Calculated properties

With rev-vdW-DF2, we obtain for LaInSe3 (R3m) a softest optical mode frequency at q = 0 (negative if unstable) of 26.02 1/cm.
With SOGGA, we obtain for ZnSnO3 (Amm2, no. 38) a softest optical mode frequency at q = 0 (negative if unstable) of -35.14 1/cm.
With PET-OMat-S (machine-learned potential), we obtain for ScAgGa (P-62m) a softest optical mode frequency at q = 0 (negative if unstable) of 78.21 1/cm.
Calculations on Ti2TaOs (P4/mmm) with MACE-MPA-0 (machine-learned potential) yield a softest optical mode frequency at q = 0 (negative if unstable) of 111.9 1/cm.
With r²SCAN+rVV10, we obtain for KPb2F5 (I4/mmm, no. 139) a softest optical mode frequency at q = 0 (negative if unstable) of 59.28 1/cm.
Calculations on AgLi8 (I4/mmm, no. 139) with PET-OMat-S (machine-learned potential) yield a softest optical mode frequency at q = 0 (negative if unstable) of 120.3 1/cm.
With PET-MAD-S 1.6 (machine-learned potential), we obtain for TaW2SiGe (Pmc21, no. 26) a softest optical mode frequency at q = 0 (negative if unstable) of -35.38 1/cm.
Calculations on VRu2MoN4 (P-3m1, no. 164) with SevenNet-0 (machine-learned potential) yield a softest optical mode frequency at q = 0 (negative if unstable) of -67.68 1/cm.
With rev-vdW-DF2, we obtain for Mo2SSe3 (P3m1) (+3% biaxial strain in the (0001) plane) a softest optical mode frequency at q = 0 (negative if unstable) of 26.91 1/cm.
With MACE-MPA-0 (machine-learned potential), we obtain for BaAl2HfO6 (P4/mmm, no. 123) a softest optical mode frequency at q = 0 (negative if unstable) of -181.1 1/cm.
With MACE-MPA-0 (machine-learned potential), we obtain for W2Ru5Co (Amm2, no. 38) a softest optical mode frequency at q = 0 (negative if unstable) of 87.17 1/cm.
With DFT-PBEsol, we obtain for Ga2BAs2Sb (P3m1, no. 156) a softest optical mode frequency at q = 0 (negative if unstable) of 34.27 1/cm.